Compound  Space group  Case  Functional  Remark  Result
tetragonal Ge1 Sc2 Se4  No. 141  In(Ge), sublattice concentration 1/4  r2SCAN  -  lattice constant a 8.004 Å; lattice constant c 11.32 Å; mean distance from the doped site to its 4 nearest neighbours 2.671 Å; change in volume per atom 0.360 %
BaSrO4  Cmmm  -  HSE06  -  volume 15.4 Å³/atom
tetragonal Bi1 Cd7 Se8  No. 115  well-separated dopants  LDA  doubtful: it includes the strain energy of another functional's geometry  interaction energy of the pair (negative for attraction) 0.090 eV
(100) orthorhombic La2 S1 Te2 surface  No. 36  t_film = 9.0 Å  HSE06  -  electron affinity 3.00 eV